At the a learned potential, on slabs that it relaxed and DFT didn't level, Na₂SiB₃ [R-3m, no. 166] shows a Wulff-averaged surface energy from slabs optimized by a machine learning interatomic potential without DFT relaxation of 0.68 J/m^2, a surface area share of the dominant form in the equilibrium morphology (slabs relaxed by ML potential, not DFT) of 64 %, a Wulff shape flatness (MLIP-relaxed slabs, no DFT relaxation) of 3.45, an equilibrium crystal shape (ECS) elongation from MLFF-relaxed slabs without DFT relaxation of 1 and a Wulff shape sphericity (MLIP-relaxed slabs, no DFT relaxation) of 0.71.
At the r²SCAN level, MgAl2SiP4 [Pmn21] shows a B_0 of 85 GPa.
According to the study of doping limits (r²SCAN, against HSE06's band edges), Y₅Bi₂InS₁₂ [C2/c, no. 15] has an E_F − E_V at the p-type doping limit of 0.23 eV, an n-type Fermi-level pinning position below the conduction band edge of 0.27 eV and a larger of the doping-limit offsets E_C − E_lim(n) and E_lim(p) − E_V of 0.27 eV.
According to r²SCAN+U+rVV10, Fe(HSO4)(SO4) [P1] has a highest magnetic moment on any atom of 4.04 μB, a volume magnetization μ_0M of 0.00 T and an energetic preference for ferromagnetism over the lowest-lying alternative ordering of -5.1 meV per magnetic atom.
According to r²SCANh, Sr₂SnGe₃(PO₄)₆ [Cc, no. 9] has a calculated density of 4.06 g/cm^3 and an energy above the convex hull of competing phases of 12 meV/atom.
According to HSE06, K₂Gd₄MgHf₂O₁₂ [C2/c, no. 15] has a calculated direct band gap of 5.19 eV.
At the r²SCAN+rVV10 level, PbBiO₂(IO₃) [Aem2, no. 39] shows a shear modulus of 17 GPa and a Young's modulus of 45 GPa.
According to r²SCAN, MgScTi₂CN₃ [R3m, no. 160] has a total magnetic moment per atom of 0.00 μ_B/atom.
According to r²SCAN, ScZrN₂ [R-3m, no. 166] has a V/N of 11.7 Å³/atom.
At the r²SCAN level, NaUO3 [Pnma] shows a total magnetic moment per atom of 0.00 μ_B/atom.
According to r²SCAN, Sr2BiVO6 [Cmc21] has a formation energy per atom of -2.69 eV/atom.
At the r²SCAN level, the (001) facet of LaIr₂InN [Cmcm, no. 63] shows a surface energy γ of 1.38 J/m^2.
At the r²SCAN level, the (10-1) surface of Li4WO5 [P-1] shows a surface energy γ of 0.70 J/m^2.
At the r²SCAN, against HSE06's band edges level, B on Si's site in NaGaSi2N4 [I-4] shows a donor level below the CBM of 2.63 eV, an acceptor ionization energy of 1.66 eV and a deepest defect energy level (above the VBM or below the CBM, whichever is closer) of 1.66 eV.
At the r²SCAN+rVV10 level, Rb₂₂Zn₅As₁₀O [P-1, no. 2] shows a shear modulus of 6 GPa and a Young's modulus of 16 GPa.
At the r²SCAN level, Fe3Al4 [C2/m] shows a mean E_vac for a set of vacancies of 1.59 eV.
At the r²SCAN level, the (111) surface of Ag15Mg8InGe8Se32 [P2] (remark: may be polar) shows a surface energy γ of 0.40 J/m^2.
According to HSE06, Dy₃Sc₂Ga₃O₁₂ [Ia-3d, no. 230] (remark: 4f levels left out) has a calculated direct band gap of 5.47 eV and a calculated band gap with SOC of 5.45 eV.
At the r²SCAN+rVV10 level, CsRh4Ge3 [R-3m] shows a calculated density of 7.59 g/cm^3, an energy above the convex hull of competing phases of 155 meV/atom, an E_coh per atom of 4.86 eV/atom and a Fermi-level density of states of 0.52 per eV per atom.
According to HSE06, Ga2GeO5 [P6/m] has a calculated band gap of 4.41 eV.
At the r²SCAN level, Ni₂Pd [P2/m, no. 10] shows a formation energy per atom of 0.04 eV/atom.
At the the study of adsorption in the RPA (on RPBE's orbitals and r²SCAN's structures) level, the (101) facet of anatase (TiO₂) (sites: 1) shows an E_ads^RPA(OH) of 2.49 eV.
At the r²SCAN level, the (11-22) facet of LaTiSbO₆ [P312, no. 149] shows a surface energy γ of 1.04 J/m^2.
According to HSE06, Mg4InSbTe4 [Cm] has a V/N of 34.2 Å³/atom.
According to r²SCAN+U, MnAu₂TeO₆ [C2, no. 5] has a shear modulus of 33 GPa and a Young's modulus of 87 GPa.
At the r²SCAN level, the (010) facet of CaNiGa₂ [Cmcm, no. 63] (treated as non-magnetic) shows a WF of 2.39 eV.
At the r²SCAN level, Mn₄GeP [Pnma, no. 62] shows a calculated density of 6.44 g/cm^3, an energy above the convex hull of competing phases of 2 meV/atom, an E_coh per atom of 3.75 eV/atom and a Fermi-level density of states of 0.31 per eV per atom.
According to r²SCAN+rVV10, Cs2NaScH6 [Fm-3m] has a formation energy per atom of -0.41 eV/atom.
At the derived from HSE06, and from the study of doping limits (r²SCAN, against HSE06's band edges) level, Cs₂BaSrSi₂Te₆ [C2, no. 5] shows an energy difference between the n-type and p-type doping limits of 0.67 eV.
According to HSE06+D3, CuF₂ [Fmm2, no. 42] has a calculated direct band gap of 5.17 eV and a calculated density of 4.63 g/cm^3. Measurements on CuF2 (P21/c) find a density of 4.85 g/cm³.
According to r²SCAN, the (010) facet of Ti₂NbAl₃ [Cmmm, no. 65] has a surface energy γ of 1.75 J/m^2.
At the r²SCAN+rVV10 level, Lu₄Pd₃ [I4/mmm, no. 139] shows a calculated density of 11.41 g/cm^3, an energy above the convex hull of competing phases of 37 meV/atom, an E_coh per atom of 5.31 eV/atom and a Fermi-level density of states of 0.67 per eV per atom.